Simulation summary

With r2SCAN, we obtain for ruthenium on Mo sites in the tetragonal MoSi2(110) / Ti-terminated TiN(111) coincidence interface (substituting at the most open Mo lattice site, areal density one solute per 0.71 nm², 4:9 cell matching, rotation angle 0.1°, TiN in-plane strains of 0.9% and 0.6%) (remark: not checked against measurements; an idealized interface, with no sites tried inside the TiN) a segregation energy from a substitutional site in bulk MoSi2 (negative if bound) of -0.84 eV.